crystal; symmetry; system; method; remark; result
heavily doped β-Ga₂O₃ (C2/m) in which Hf occupies 1.67% of the Ga positions (N_Hf = 6.3×10²⁰ cm⁻³); -; periodically repeated neutral dopants, site with 6 O neighbors, r2SCAN lattice constants of the pristine host, no SOC; DFT-r2SCAN; not checked against measurements; EF − EC 0.826 eV
SiH₃Cl(ads) → SiH₂Cl(ads) + H(ads) on Ni-terminated δ-Ni₂Si(100) (axes b < a < c); -; -; harmonic transition-state theory on RPBE//rev-vdW-DF2; it probably has a faster way to split; "log₁₀ of the forward rate constant kf (s⁻¹) at 200 °C 12.8; log₁₀ of the forward rate constant kf (s⁻¹) at 300 °C 12.9; log₁₀ of the forward rate constant kf (s⁻¹) at 400 °C 12.9; log₁₀(k_−1/s⁻¹), reverse step, per site with θ = 1 for each reacting adsorbate, T = 300 °C 9.3; log10 of the reaction probability per incident gas molecule at 300 °C 0.0"
hydroxylated (1̄11) surface of monoclinic ZrO₂ with 4.5 bridging OH groups per nm²; -; "surface Zr atom (bonded to 6 O, and to Br of the adsorbate; 1.7 Å below the adsorbate-free surface's top heavy atom) beside reacted HBr (split into Br (on Zr) and H (on O)), at a coverage of 0.75/nm²"; r2SCAN+rVV10; other products may be lower; "minimum Zr–O bond length 2.08 Å; longest Zr-O bond distance 2.26 Å; Zr–Br bond length to the adsorbate 2.79 Å"
ZrAl; Cmcm; interstitial Al; DFT-PBEsol; the same calculation in r2SCAN missed its lab check on diffusion in compounds; "a-axis diffusion barrier 0.39 eV; total activation enthalpy of diffusion along [100], ΔHf + ΔHm, at stoichiometry and 300 °C 2.90 eV; b-axis migration barrier 1.53 eV; total diffusion barrier along the b axis including defect formation, at stoichiometry and 300 °C 4.04 eV; migration energy along the c axis 1.21 eV; Q∥c (formation plus migration), stoichiometric crystal at 300 °C 3.72 eV"
the gas-phase dissociative electron attachment e⁻ + PtBr(CO) → Pt(CO) + Br⁻; -; -; ωB97M-V//ωB97X-D3(BJ); "not checked against measurements; includes a large, rough spin-orbit shift"; 0 K thermochemical limit for the reaction -0.49 eV
polar orthorhombic (Pca21) HfO2 with Al on 12.5% of the cation sites, Si on 6.25% of the cation sites and compensating vacancies on 3.12% of the O sites; -; stress-free, one quasi-random Hf26Al4Si2O62 cell, single domain, axis 1 the long one and 3 along the polarization as counted from fluorite; DFT (LDA); "not checked against measurements; uncertain, as one strain is very soft"; "piezoelectric modulus d33 -5.8 pm/V; piezoelectric modulus d31 8.0 pm/V; piezoelectric modulus d32 -6.1 pm/V; piezoelectric modulus d15 -0.8 pm/V; piezoelectric modulus d24 25.0 pm/V"
an interstitial O2 molecule in amorphous In-Zn oxide (In:Zn = 5:1); -; charge -2, as a peroxide ion, with O bonded to In at 2.17 Å, In at 2.30 Å, In at 2.36 Å, and O bonded to Zn at 2.13 Å, Zn at 2.14 Å, In at 2.51 Å; DFT-r2SCAN; "a learned potential made the glass; in a larger cell the conduction band may take its electrons"; "d_O–O 1.475 Å; wavenumber of the highest harmonic normal mode of the defect in a frozen host 850 1/cm; mean Bader atomic charge QB of the specified O atoms -0.71 e"
monoclinic HfO2; P21/c; C on O's site next to F on O's site, in its lowest form at each charge; DD-r2SCAN; "the supercell may bias an open shell's anisotropy; not checked against measurements"; "change in formation energy per unit tensile biaxial strain in the (001) plane for charge state +2 with the Fermi level at the valence band maximum -70 meV/%; slope of defect formation energy vs. tensile strain, uniaxial stress along [100], charge +2, Fermi level at the valence band edge 21 meV/%"
amorphous In-Zn oxide (In:Zn = 1:1); -; metal atom (of those within 4 Å) whose 1s level changes most at interstitial H (charge +1); HSE06 on r2SCAN geometries; "such values missed their lab check; a learned potential made the glass; some sites aren't minima in HSE06; some sites include a lasting rearrangement of the glass"; "mean absolute ⁶⁷Zn NQCC (C_Q) across 7 sites where that atom is Zn 29.0 MHz; smallest absolute ⁶⁷Zn quadrupole coupling constant C_Q among 7 sites occupied by Zn 14.2 MHz; ⁶⁷Zn C_Q magnitude (max of 7 Zn sites) 52.9 MHz; site-to-site variation in the absolute ⁶⁷Zn quadrupole coupling constant C_Q (1σ, 7 zinc sites) 13.1 MHz"
clean a-InGaZnO₄ slab; -; "C atom (bonded to 2 H, O and C; C-O 1.46 Å, C-C 1.51 Å) of intact adsorbed Si(OEt)4, at a coverage of 0.86/nm²"; HSE06 ΔSCF on r2SCAN+rVV10 geometries; "not checked against measurements; one small patch, and a learned potential made the glass; at best metastable, as a reacted form is lower"; core-level C 1s binding-energy shift (relative to C bonded to 2 H, O and C in gaseous Si(OEt)4) 0.45 eV
hexagonal rhenium (Re); P6₃/mmc; Pb replacing Re at the I2 fault, (0001) plane,; RPBE on r2SCAN geometries; "not checked against measurements; the reference site may not be converged"; E_seg at the site nearest the fault plane, negative for binding -0.163 eV
m-phase Hf₀.₅Zr₀.₅O₂ (P21/c) with a titanium content of 6.25% of all cations; -; epitaxially strained to the (111) plane of the polar phase at -1% biaxial strain, in its own lowest-energy orientation, single Hf₁₅Zr₁₅Ti₂O₆₄ SQS; r2SCAN+rVV10; the monoclinic phase is strongly distorted; "effective coordination of Ti atoms 5.3; mean interatomic distance from Ti to its bonded neighbors 1.958 Å; effective coordination of Hf atoms 6.4; mean interatomic distance from Hf to its bonded neighbors 2.114 Å; effective coordination of Zr atoms 6.2; mean interatomic distance from Zr to its bonded neighbors 2.121 Å"
diamond cubic Si; Fd-3m; B on Si's site next to N on Si's site, in its lowest form at each charge; DFT-r2SCAN; -; "(0/1−) CTL above the VBM 0.65 eV; ∂(ε(0/-1) − E_VBM)/∂P -11 meV/GPa; pressure coefficient of EC − ε(0/-1) -7 meV/GPa"
H-passivated Si(100)-2×1 surface (one H per dimer atom) relative to amorphous SiO₂ with 4.1 OH groups per nm²; -; "initial uptake of HfCl4 after the inhibitor acetic acid (100 Pa; a layer with a one-molecule gap in each cell wherever it stays), precursor partial pressure 10 Pa"; transition-state theory on rev-vdW-DF2//r2SCAN+rVV10 (no better than guessing on published processes); "this method missed its lab check on sticking probabilities; first steps on ideal surfaces, not a film's selectivity; one patch of a glass that a learned potential made; the limits are for a further step that takes 1 s or no time; the slab has a lower form; this approach missed its lab check on selectivity; uptake on SiO2 may be too low"; "log10(uptake rate on H-terminated Si / uptake rate on SiO₂) at 150 °C (lower bound) -18.4; upper bound on log10 of the ratio of the uptake rate on H-terminated Si to that on SiO₂ at 150 °C -12.1"
cubic cobalt monosilicide (CoSi); P2₁3; freestanding 0.81-nm-diameter nanowire oriented along the [110] direction, 30 atoms/cell, cell formula Co₁₅Si₁₅, 300 K, I ∥ wire axis; RPBE on rescaled r2SCAN geometries; not checked against measurements; "conductance in the ballistic limit 1.40 G₀; conductance per unit cross-section in the ballistic limit 0.207 ×10¹⁵ S/m²; ratio of ballistic conductance per cross-sectional area to that of the bulk 2.74; conductivity ratio σ/σ_bulk assuming equal, constant relaxation times 2.12; relative contribution of the majority spin channel to the total ballistic conductance 67 %"
Ge(110), with one H on each top Ge atom; -; etch step (*Ge)(*GeH)2GeH + HBr(g) → (*Ge)(*GeH)2GeBr + H2(g) (HBr replacing H), 1.36 nm² cell; HSE06-D3(BJ)//r2SCAN+rVV10 with a CCSD(T) cluster correction; r2SCAN+rVV10 missed its lab check on barriers; "activation energy from the adsorbed state 1.46 eV; transition state energy ETS referenced to the free reactants 1.30 eV; backward barrier from the surface-bound products 1.56 eV"